Calculated properties

| Compound | Space group | System | Functional | Remark | Surface energy γ [J/m^2] |
|---|---|---|---|---|---|
| Sc₄AuAl₃ | P4/mmm | (103) slab | r2SCAN | - | 1.38 |
| GdZnGa | P63/mmc | (10-12) surface | r2SCAN | - | 1.16 |
| Nb₄V₂Si₅ | Ibam | (110) slab | r2SCAN | - | 2.03 |
| anti-K2NiF4-type Ca₄Bi₂O | - | (001) slab | r2SCAN | - | 0.42 |
| Zr5CuBi3 | P63/mcm | (21-30) surface | r2SCAN | - | 1.18 |
| ScPdGa | Pnma | (210) slab | r2SCAN | - | 1.35 |
| Cs₂AgNbS₄ | Fddd | (013) slab | r²SCAN+rVV10 | - | 0.27 |
| Ti₂MnFe₃ | P6₃/mmc | (101̄0) slab | r2SCAN | - | 2.52 |
| Ti3ON | C2/m | (001) surface | r2SCAN | - | 1.99 |
| ordered MgSe₀.₂S₀.₈ | C2/m | (312̄) slab | r2SCAN | - | 0.46 |
| KLiBeF4 | P63 | (10-10) surface | r2SCAN | - | 0.50 |
| CaBe2Ge2-type BaPt₂As₂ | - | (201) slab | r2SCAN | - | 0.62 |
| Fe2ReAl | Fm-3m | (110) surface | r2SCAN | - | 2.23 |
| MgCuAs | F4̄3m | (311) slab | r2SCAN | perhaps lowered by a distortion | 0.96 |
| MgMo2O5 | Cmcm | (110) surface | r2SCAN | - | 0.77 |
| nickel orthotitanate | Fd3̄m | (100) slab | r²SCAN+U | may be polar | 2.22 |
| MnGa₄ | Im3̄m | (100) slab | r2SCAN | - | 1.52 |
| LaCu | Pnma | (001) slab | r2SCAN | - | 1.04 |
| B2 FeCo | - | (110) slab | r2SCAN | - | 2.67 |
| Dy3GaS6 | Cmc21 | (110) surface | r²SCAN+rVV10 | - | 0.80 |
| AgCuI₂ | I4̄2d | (102) slab | r²SCAN+rVV10 | - | 0.20 |
| RbKS | Pnma | (011) slab | r2SCAN | - | 0.29 |
| ordered AlSb₀.₅P₀.₅ | I4̄2d | (102) slab | r2SCAN | - | 0.79 |
| Ca₂Au₁₇ | R3̄m | (0001) slab | r2SCAN | - | 0.86 |